Simulation summary

Formula, Case, Method, Remark, IE from the bulk valence band edge (two-face mean) [eV]
"m-HfO2 (-101) slab in vacuum (P21/c, 8 cation layers)", with 3 × (O replaced by NH) on each face per 35 Å² cell, r²SCAN+rVV10, the same calculation in HSE06 missed its lab check; sensitive to the arrangement of H; the k-mesh can miss a band edge, 5.44
"m-Hf0.5Zr0.5O2 (-111) slab in vacuum (P21/c, 6 cation layers)", "Hf and Zr in alternate planes, bare", one-shot HSE06 on r²SCAN+rVV10 orbitals and geometries, this method missed its lab check; the k-mesh can miss a band edge, 7.95